TM gives BiO2 (C2/c) (+2% uniaxial strain along [001]) a strain energy of 1.765 meV atom⁻¹ and a tension-positive uniaxial stress of 2.296 GPa.

DFT-PBEsol gives Al1 As3 Ga2 (I-4m2) (under biaxial strain of -1% in the (001) plane) a strain energy of 1.719 meV atom⁻¹ and a mean in-plane normal stress in the tension-positive convention of -1.159 GPa.

r2SCAN-L gives aluminum orthovanadate (AlVO<sub>4</sub>) (F-43m) (under biaxial strain of +1% in the (001) plane) a strain energy of 0.598 meV atom⁻¹ and a mean in-plane normal stress in the tension-positive convention of 0.741 GPa.

PET-OMat-S+D3(BJ) (machine-learned potential) predicts that Al1 Ga1 N4 Sc2 (P4/mmm) (under biaxial strain of +1.2% in the (001) plane) has a strain energy of 3.900 meV atom⁻¹ and a mean in-plane normal stress in the tension-positive convention of 4.914 GPa.

DFT-PBEsol gives rock salt strontia (uniaxial strain ∥ [110]: +0.5%) a strain energy of 0.173 meV atom⁻¹ and a tension-positive uniaxial stress of 0.712 GPa.

DFT (r2SCAN) predicts that zinc germanium nitride (ZnGeN<sub>2</sub>) (R-3m) (under biaxial strain of +2% in the (10-10) plane) has a strain energy of 9.443 meV atom⁻¹ and a mean in-plane normal stress in the tension-positive convention of 7.974 GPa.

r2SCAN+D3(BJ) gives Hf1 S6 Se4 Sn4 (P3m1) ((0001) plane strained biaxially by +1.5%, remaining dimensions unchanged) a strain energy of 5.276 meV atom⁻¹ and a mean in-plane normal stress in the tension-positive convention of 2.253 GPa.

PET-OMAD-S (machine-learned potential) gives chalcopyrite AgTlSe<sub>2</sub> ((100) plane strained biaxially by -2.25%, remaining dimensions unchanged) a strain energy of 9.706 meV atom⁻¹ and a mean in-plane normal stress in the tension-positive convention of -2.552 GPa.

EAM (force field) predicts that Pd1 Ta1 (P4/nmm) (uniaxial strain ∥ [100]: +0.8%) has a strain energy of 0.186 meV atom⁻¹ and a tension-positive uniaxial stress of 0.451 GPa.

MS1 predicts that La1 S4 Tl2 Y1 (P2/m) (under biaxial strain of +0.8% in the (001) plane) has a strain energy of 0.837 meV atom⁻¹ and a mean in-plane normal stress in the tension-positive convention of 0.689 GPa.

DFT (r2SCAN) predicts that tetragonal rutile stannic oxide ((110) plane strained biaxially by +3.6%, remaining dimensions unchanged) has a strain energy of 50.71 meV atom⁻¹ and a mean in-plane normal stress in the tension-positive convention of 17.01 GPa.

PET-OMat-S (machine-learned potential) gives InAl3SbAs3 (P3m1) (-1.5% biaxial strain in the (10-10) plane) a strain energy of 4.326 meV atom⁻¹ and a mean in-plane normal stress in the tension-positive convention of -1.752 GPa.

PET-OMAD-S (machine-learned potential) gives Ni2 Ti1 (Fd-3m) (uniaxial strain ∥ [001]: -0.8%) a strain energy of 0.462 meV atom⁻¹ and a tension-positive uniaxial stress of -1.486 GPa.

MS0 predicts that Cu1 Lu1 O2 (R-3m) (under biaxial strain of +2% in the (10-10) plane) has a strain energy of 8.594 meV atom⁻¹ and a mean in-plane normal stress in the tension-positive convention of 5.491 GPa.

GFN1-xTB (tight binding) predicts that Ge1 Si1 (Pmma) (under biaxial strain of +3% in the (010) plane) has a strain energy of 17.94 meV atom⁻¹ and a mean in-plane normal stress in the tension-positive convention of 3.989 GPa.

PET-MAD-S 1.6 (machine-learned potential) gives Cd1 In3 Mg2 Sc6 (C2/m) (under biaxial strain of -1.2% in the (100) plane) a strain energy of 2.405 meV atom⁻¹ and a mean in-plane normal stress in the tension-positive convention of -1.439 GPa.